According to r2SCAN+rVV10, Ta$_{2}$NbVS$_{8}$ (Pmm2, No. 25) has a DOS within ~0.4 eV of E$_{F}$ of 0.300 states/eV per atom, a spin polarization ratio near the Fermi energy of -33.19 % and a maximum local spin moment of 1.345 μB.